DFT results

r2SCAN predicts that Li5BiO5 (No. 12) has a distance to the next valence band of 0.11 eV.
r²SCAN+U gives YFeF6 (No. 148) a volume of 16 Å³ per atom.
r2SCAN gives β-NaBH4 (No. 137) a shear modulus of 12.2 GPa, a Young's modulus of 31.0 GPa, a Poisson ratio of 0.27, a density of 1.17 g/cm³, a hydrostatic bulk modulus of 22.2 GPa and a universal anisotropy index of 0.51. As measured, it has a bulk modulus of 22.2 GPa (tetragonal). As measured, NaBH4 (face-centred cubic, Fm-3m) has a density of 1.074 g/cm³.
r²SCAN+U predicts that NiAu2AlO6 (C2/c) has an electrons per atom (filled shells, Ni 3d) of 8.1, a band centre from the valence band top (filled shells, Ni 3d) of -3.50 eV, an electrons per atom (filled shells, Au 5d) of 8.8, a band centre from the valence band top (filled shells, Au 5d) of -3.90 eV, an electrons per atom (filled shells, Al 3p) of 0.6 and a band centre from the valence band top (filled shells, Al 3p) of -4.41 eV.
r2SCAN gives Y2CuPdO6 (No. 14) an electron mass (along b) of 2.2 m_e, an electron mass (at 9° from [10−1]) of 2.7 m_e and an electron mass (at 26° from [101]) of 2.9 m_e.
r²SCAN+rVV10 gives Cs2TaI4Cl2 (No. 12) a distance to the next valence band of its spin of 1.19 eV.
r2SCAN predicts that CaMnFeAs2 (No. 119) has a plasma frequency of 0.47 eV, a rms Fermi velocity of 1.31 ×10⁵ m/s, a resistivity times mean free path of 320 ×10⁻¹⁶ Ω m², a lowest plasma frequency of 0.35 eV, a highest plasma frequency of 0.52 eV and a resistivity times mean free path along best axis of 275 ×10⁻¹⁶ Ω m².
r2SCAN gives FeRh2Zn (No. 123) a mean interband ε2 from 800 to 2500 nm of 40.